DFT results

r2SCAN predicts that a Zn atom (bonded to 4 O; 3.96 Å from the defect) at interstitial H (charge -1; as H on metal; nearest metals Ga at 1.6 Å, Zn at 2.0 Å, Ga at 2.8 Å, In at 3.0 Å and Ga at 3.3 Å) in amorphous InGaZnO₄ (remark: not checked against measurements; a learned potential made the glass; usually not the lowest form at this charge; includes a lasting rearrangement of the glass; without the cell's charged background, about 0.2 eV higher per unit of positive charge; with the core hole its sign may differ) has an initial-state contribution to the Zn 1s binding energy shift from the average over Zn atoms in the defect-free film of 0.10 eV and an initial-state Zn 1s core-level shift (CLS) from the same atom's binding energy in the pristine structure of 0.20 eV.
r2SCAN on HSE06 geometries predicts that As on Si's site next to interstitial H in α-quartz SiO2 in P3221 (charge +1, spin 1/2, about C1 symmetry, nucleus: Si with 4 O at 1.60 to 1.65 Å, 3.19 Å from the atom with the most spin) (remark: this charge is never the stable one) has an atomic spin population (Voronoi partitioning) of 0.005 electrons.
r2SCAN+rVV10 gives the reaction Si-H* + BCl3 → Si-BCl2* + HCl (ligand exchange on a hydrogen-ended surface) on Si(111):H (one H per top-layer Si) (simulation box cross-sectional area: 1.15 nm2) (remark: its k-points omit Γ, so the gap may be too wide) an energy of the slab's lowest unoccupied state relative to the vacuum level after reaction and removal of any gas-phase product of -3.73 eV.
rev-vdW-DF2 gives the reaction CH3C(C)C(C)CH2* + O* → CH3C(C)C(C)CH* + OH* on Ru(10-11) (remark: this method missed its lab check) an activation energy relative to the separately adsorbed reactants of 1.81 eV.